Computed values

Task: estimate the PBEsol result for polar orthorhombic (Pca21) ZrO$_{2}$ with Sr on 6.25% of the cation sites and compensating vacancies on 3.12% of the O sites, with the dopants filling adjacent cation planes in turn, normal to the polar phase's b axis (Zr$_{30}$Sr$_{2}$O$_{62}$ simulation cell under stress-free conditions, homogeneous 180° switching through the Pbcm structure with oxygen crossing the metal-atom planes) (remark: not checked against measurements).
Answer: switching barrier 166.0 meV per formula unit, energy of the reversed state relative to the start, with the dopants left in place -0.1 meV per formula unit and spontaneous polarization (half the charge switched along c) 63.5 μC/cm²

Task: estimate the HSE06 on r2SCAN+rVV10 geometries result for polar orthorhombic (Pca21) ZrO$_{2}$ with Sc on 6.25% of the cation sites and compensating vacancies on 1.56% of the O sites ((001) film biaxially strained by 0%, one Zr$_{30}$Sc$_{2}$O$_{63}$ SQS, P reversal in 32 f.u., lowest path found, path unconstrained) (remark: not checked against measurements; the path passes a structure below both polar states).
Answer: switching barrier 32.5 meV per formula unit